The etch step (*O)SiF3 + HCOOH(g) → *OH + SiF3(OCHO)(g) (HCOOH breaking the last Si-O back bond; once the site has reacted with 2 HF) on α-cristobalite SiO2(101) with 4.9 single silanols per nm² (1.63 nm² cell) was studied in HSE06-D3(BJ)//r2SCAN+rVV10 (remark: r2SCAN+rVV10 missed its lab check on barriers; a higher saddle may lie on the way; the saddle covers only a later part of the step; the saddle may be that of another motion), where its activation barrier (from the adsorbed state) equals 1.15 eV, its transition-state energy (relative to the separated reactants) equals 0.43 eV and its overall barrier (largest rise from any state to a later one, desorption included) equals 1.33 eV.
Within RPBE//r2SCAN+rVV10, the etch step (*N)2SiF2 + CF4(g) → (*N)SiF3 + *N(CF3) (CF4 breaking the Si-N back bond; once the site has reacted with 1 HF; the site also has a dative bond to *NH2) on β-Si3N4(0001) surface with 6.0 F atoms and 6.0 NH groups per nm² (supercell cross-section 1.50 nm²) (remark: r2SCAN+rVV10 missed its lab check on barriers) is found to have an activation barrier (from the adsorbed state) of 3.63 eV, a transition-state energy (relative to the separated reactants) of 3.81 eV, a reverse barrier of 2.23 eV and an overall barrier (largest rise from any state to a later one) of 3.81 eV.
Within RPBE//r2SCAN+rVV10, the reaction Ga(CH3)2* → GaCH3* + CH3* (decomposition of an adsorbed fragment; the group's CH3 moves to a surface Ge atom that is three or more bonds from its site, and its Ga atom bonds to a surface Ge atom that is two bonds from its site) at the two atoms of one dimer (Ge-Ga(CH3)2 and Ge-CH3) on otherwise clean Ge(001)-2×1 (2.56 nm² cell) (remark: r2SCAN+rVV10 missed its lab check on barriers; may be too high, as neighbouring dimers tilt alike at a saddle) is found to have an activation barrier of 0.58 eV and a reverse barrier of 0.73 eV.